Simulation summary

Calculations on H_i in a-In-Zn-O (In:Zn = 2:1) (mean over 4 sites with 2 In around the hydroxyl's O, Fermi level at the conduction band minimum, against ½H2) with HSE06 (remark: a learned potential made the glass; not checked against measurements) yield a formation energy (charge +1) of -1.46 eV.
Calculations on the Si-N cleavage reaction in the SiN_x wet etch by aqueous HF (model cluster SiH(OH)2-NHSiH3) (3 further explicit waters, etchant at 1 mol/L, associative path) with DLPNO-CCSD(T)/CBS//B3LYP-D4 plus ωB97M-V/SMD solvation (remark: this method missed its lab check; ωB97M-V's Si-N barriers are far below those from measured etch rates) yield a Gibbs energy barrier at 25 °C (largest rise from the reactants or any minimum reached first) of 55.9 kJ/mol and a log10 of the Eyring rate per bond in s⁻¹ (25 °C, 1 mol/L of etchant) of 3.0.
With ωB97M-V//r2SCAN+rVV10, we obtain for GeH4 adsorbed on Si(100)-(2×1), with one Cl on each dimer atom (coverage 0.85 per nm², intact) (remark: not checked against measurements) an adsorption energy (negative if bound) of -0.16 eV.
With r2SCAN+rVV10, we obtain for the reaction EtOH → OEt* + H* (by O-H scission; EtOH = ethanol) on amorphous TiO2 film surface with an areal OH density of 4.1/nm² (1.46 nm² cell) (remark: one patch of a glass that a learned potential made; the saddle may be that of another motion) a H-O distance at the transition state (a bond that the reaction forms) of 0.97 Å, a O-Ti distance at the transition state (a bond that the reaction forms) of 1.77 Å, a O-H distance at the transition state (a bond that the reaction breaks) of 4.71 Å and a lower bound on the transition state's imaginary frequency of 145 cm-1.